Cu6In3Al2GaO12 (P-31m) (biaxially strained by +2% in the (0001) plane) was studied in DFT (PBE), where its elastic strain energy equals 5.142 meV atom⁻¹.